Calculations on interstitial O near the interface of amorphous HfO2 on monolayer WS2 (3.7 Å into the amorphous HfO2 from interface 2, bonded to 2 Hf at charge 0, bonded to 4 Hf at charge -2) with r2SCAN+rVV10 (remark: one site in one model; a metastable level in HSE06; the defect moves or rebonds away from this site; its depth differs with its charge; the same calculation in HSE06 missed its lab check) yield an Et − EV (0/-1, ML WS₂) of 0.94 eV.